Computed values

We ran r²SCAN on Ba₃Rh₅In (space group P3̄m1, no. 164) and found that its volumetric mass density is 9.03 g/cc, its E_compound − E_competing phases is 5 meV/atom, its cohesive energy is 4.25 eV atom⁻¹ and its density of states at the Fermi energy is 0.36 per eV per atom.

We ran vdW-DF-cx on orthorhombic SnSe (space group Pnma, no. 62) and found that its volumetric mass density is 6.26 g/cc. In the lab, it shows a density of 6.18 g/cm³ (theoretical (fully dense) density).

When KInSe₂ (space group R3̄m, no. 166) (nonmagnetic calculation) is calculated with r²SCAN+rVV10, the volumetric mass density is 4.82 g/cc and the cohesive energy is 3.31 eV atom⁻¹.

We ran r²SCAN on Mg₂RuSn (space group F4̄3m, no. 216) and found that its volumetric mass density is 6.41 g/cc, its E_compound − E_competing phases is 160 meV/atom, its cohesive energy is 3.29 eV atom⁻¹ and its density of states at the Fermi energy is 0.60 per eV per atom.

When β-Mg₃As₂ (space group P3̄m1, no. 164) is calculated with r²SCAN, the volumetric mass density is 3.49 g/cc, the E_compound − E_competing phases is 31 meV/atom and the cohesive energy is 2.94 eV atom⁻¹. In experiments on Mg3As2 (phase not stated), the density is 3.148 g/cm³ (298 K).

We ran r²SCAN on Ni₄RhH₄ (space group I4/m, no. 87) and found that its volumetric mass density is 8.78 g/cc, its E_compound − E_competing phases is 49 meV/atom, its cohesive energy is 3.68 eV atom⁻¹ and its density of states at the Fermi energy is 0.79 per eV per atom.

We ran r²SCAN+rVV10 on RhTe₄ (space group P2₁/c, no. 14) and found that its volumetric mass density is 7.37 g/cc, its E_compound − E_competing phases is 50 meV/atom, its cohesive energy is 3.42 eV atom⁻¹ and its density of states at the Fermi energy is 0.30 per eV per atom.

When TiNi₅ (space group P6/mmm, no. 191) is calculated with PBE, the volumetric mass density is 7.67 g/cc, the cohesive energy is 4.97 eV atom⁻¹ and the density of states at the Fermi energy is 1.27 per eV per atom.